First-principles data

reduced-density amorphous InGaZnO4 (ρ = 5.53 g cm⁻³), Ga atom (bonded to 4 O at 1.86 to 1.88 Å), defect-free, quenched sample 2 / LAK on r2SCAN geometries (remark: such values missed their lab check; a learned potential made the glass) / quadrupole interaction constant C_Q of the ⁷¹Ga nucleus: -15.8 MHz